Computed values

α-cristobalite SiO2(101) with 4.9 single silanols per nm², band of the Si-O stretch of OH bonded to Si (mixed with the bend of OH bonded to Si; motion of the slab's own bonds; 8 modes per cell) at the reacting site before the step O-H* + HfI4 → O-HfI3* + HI, 1.6 nm² cell | r²SCAN+rVV10 (remark: not checked against measurements) | infrared intensity per cell for polarization perpendicular to the surface: 620 km/mol
β-Si3N4(0001) with 6.0 NH2 and 6.0 NH per nm², band of the symmetric Si-N stretch of NH bonded to two Si (mixed with the motion of the slab's own bonds; bend of SiH bonded to two Cl and N; one mode per cell) at the reacting site after the step N-H* + SiHCl3 → N-SiHCl2* + HCl, 1.5 nm² cell | rev-vdW-DF2 (remark: not checked against measurements; the product may have lower forms; less sure, as it couples to atoms that were held) | infrared intensity per cell for polarization perpendicular to the surface: 0.4 km/mol
Si(100)-(2×1), with one NH2 and one H on each dimer, and every NH2 on the same side of the row, band of the Si-H stretch of SiH bonded to three Si (one mode per cell) at the reacting site after the step N-H* + Hf(NEtMe)4 → N-Hf(NEtMe)3* + HNEtMe, 1.2 nm² cell | DFT-PBEsol (remark: not checked against measurements; the product may have lower forms) | infrared intensity per cell for polarization perpendicular to the surface: 5.1 km/mol
amorphous InGaZnO4 surface with 6.9 OH groups per nm², band of the C-H stretch of CH bonded to two C and O (one mode per cell) at the reacting site after the step O-AlMe(OiPr)* + H2O → O-Al(OH)(OiPr)* + CH4 (earlier: AlMe2(OiPr) monomer binds at O-H and loses Me as CH4), lateral cell size 1.2 nm² | DFT-PBEsol (remark: not checked against measurements; one small patch, and a learned potential made the glass; the product may have lower forms; rough, from few k-points) | in-plane IR intensity per cell (x + y): 2.0 km/mol